compound, symmetry, method, remark, result
Ta₂MnPd₉, No. 123, r²SCAN, -, net moment 0.00 μB/atom
Rb5AsS4Cl2, Amm2, r2SCAN+rVV10, -, nearest neighbours (As–S) 2.17 Å; nearest neighbours (Rb–S) 3.21 Å; nearest neighbours (Rb–Cl) 3.25 Å
CeNiGe, P63/mmc, r²SCAN, -, log moment slope with log volume 13.5; hydrostatic bulk modulus 90.5 GPa
Zr6MnAl2, P-62m, r²SCAN, -, resistivity times mean free path along worst axis 29.7 ×10⁻¹⁶ Ω m²
Sc₄AuInC₂, No. 187, r²SCAN, -, absorption of a small sphere in water (400 to 700 nm) 17 μm²/μm³; absorption of a small sphere in water (700 to 1350 nm) 7.4 μm²/μm³
La₃PtAl₃Ge₂, No. 189, r²SCAN, -, mean Bader basin volume (La) 22.5 Å³; mean Bader basin volume (Pt) 34.6 Å³; mean Bader basin volume (Al) 15.0 Å³; mean Bader basin volume (Ge) 28.9 Å³
Y₃MgIr₃Zn₂, No. 38, r²SCAN, -, colour CIELAB (L*) 80; colour CIELAB (a*) 2; colour CIELAB (b*) 0.00; colour CIELAB (C*) 2
PbV(OH)₂F₃, No. 2, HSE, -, sizes of the largest moments within atomic spheres (V) 1.52 μB
RuRh₂Pd, No. 166, HSE, -, computed band gap 0.00 eV
Rb₃CeTh₂Se₆, No. 12, r2SCAN+rVV10, -, computed band gap with spin-orbit coupling 0.00 eV
Sn₂ClF₃, No. 11, r2SCAN with spin–orbit coupling, -, valence spin splitting 0.00 meV; valence spin splitting coefficient α 0.00 eV Å; conduction spin splitting 0.00 meV; conduction spin splitting coefficient α 0.00 eV Å
K₃WO(SH)S₃, No. 31, r2SCAN+rVV10, -, elastic constant (C44) 10.7 GPa; elastic constant (C55) 13.5 GPa; elastic constant (C66) 11.6 GPa
YCrTaO6, P-31c, r2SCAN+U shifted to the HSE06 gap, -, computed onset above band gap 0.21 eV; onset of direct absorption at 10 per μm 2.72 eV; direct absorption at 589 nm 0.00 per μm; efficiency of an ideal solar cell 0.5 μm thick by direct absorption 11.8 %
SrCa₂Mg₂In₂, No. 166, r²SCAN, -, interband ε2 (0.5 eV) 16; interband ε2 (0.75 eV) 18; interband ε2 (1 eV) 23; interband ε2 (1.25 eV) 24; interband ε2 (1.5 eV) 33; interband ε2 (2 eV) 18
Cs4La3PaSe8, R-3m, r2SCAN+rVV10, -, states at the Fermi level 0.40 per eV per atom
NaNiIrF6, P-31c, r2SCAN+U, -, hole mass (in the ab plane) 32 m_e
Rb₂Hf₆O₁₃, No. 12, r²SCAN, -, hole mass (along b) 4.3 m_e; hole mass (at 4° from a) 36 m_e; hole mass (at 4° from the normal to the ab plane) 48 m_e
HfNb3, Immm, r²SCAN, "metallic, and in good metals electrons carry most of the heat", bulk over shear modulus 3.67; longitudinal sound speed 4.53 km/s; transverse sound speed 2.03 km/s; mean sound speed 2.29 km/s; Debye temperature 255 K; minimum lattice thermal conductivity 0.67 W/(m K)
RbBa2Mg2F9, R3m, r²SCAN, -, electron mass (in the ab plane) 0.47 m_e; electron mass (along c) 0.55 m_e
NiSiAsP₂, No. 8, r²SCAN, -, field gradient Vzz (Ni) 2.01 ×10²¹ V/m²; field gradient's asymmetry (Ni) 0.17; quadrupole coupling size (Ni) 7.87 MHz; highest NQR line (Ni) 3.95 MHz; field gradient Vzz (Si) -3.57 ×10²¹ V/m²; field gradient's asymmetry (Si) 0.09
Ti₃NbSn₂, No. 65, r²SCAN, -, unscreened plasma energy of free electrons 2.88 eV; least unscreened plasma energy over polarisations 2.67 eV; lowest plasmon 17.23 eV; sunlight absorbed by an opaque piece 44 %; daylight through a 10 nm film 23 %; width of hyperbolic range 0.00 eV
Sm₂O₂S, No. 164, r²SCAN, -, electron mass (in the ab plane) 0.60 m_e; electron mass (along c) 0.83 m_e
Sr₂CuZn₄Si₃, No. 115, r²SCAN, -, plasma frequency 4.10 eV; rms Fermi velocity 6.47 ×10⁵ m/s; resistivity times mean free path 19.9 ×10⁻¹⁶ Ω m²; lowest plasma frequency 2.89 eV; highest plasma frequency 4.59 eV; resistivity times mean free path along best axis 15.8 ×10⁻¹⁶ Ω m²
Y₂H₂IBr₃, No. 156, r2SCAN shifted to the HSE06 gap with spin–orbit coupling, -, onset of direct absorption at 1 per μm 3.97 eV; computed onset above band gap 0.22 eV; onset of direct absorption at 10 per μm 4.29 eV; direct absorption at 589 nm 0.00 per μm; efficiency of an ideal solar cell 0.5 μm thick by direct absorption 0.1 %
MoF₅, No. 12, r2SCAN+U+rVV10, -, nearest neighbours (Mo–F) 1.82 Å
Hf₂Zn₂In, No. 65, r²SCAN, -, plasma frequency 3.68 eV; rms Fermi velocity 5.06 ×10⁵ m/s; resistivity times mean free path 19.0 ×10⁻¹⁶ Ω m²; lowest plasma frequency 3.39 eV; highest plasma frequency 4.08 eV; resistivity times mean free path along best axis 15.6 ×10⁻¹⁶ Ω m²
Ca₂Cu₇Ga, No. 115, r²SCAN, -, absorption of a small sphere in water (400 to 700 nm) 27 μm²/μm³; absorption of a small sphere in water (700 to 1350 nm) 2.7 μm²/μm³
ludwigite (Mg₂FeO₂(BO₃)), -, r2SCAN+U, -, distance to the next valence band of its spin 0.00 eV
Cr₂Ni₅Rh₂, No. 2, r²SCAN, -, volume 11.8 Å³/atom
Ba₁₃Mg₂, No. 2, r²SCAN, -, "electrons per atom (filled shells, Ba 5p) 6.0; band centre from the Fermi level (filled shells, Ba 5p) -14.70 eV"
NiP₂S₆, No. 5, r2SCAN+rVV10, -, gap slope with pressure -33.6 meV/GPa; computed gap slope with log volume 0.84 eV; computed least direct gap slope with log volume 0.74 eV; hydrostatic bulk modulus 24.9 GPa
C₃₀H₃₂Cl₂Cu₂N₆O₂S₂, No. 12, r2SCAN+rVV10, -, gap slope with pressure -8.4 meV/GPa; computed gap slope with log volume 0.11 eV; computed least direct gap slope with log volume 0.16 eV; hydrostatic bulk modulus 13.4 GPa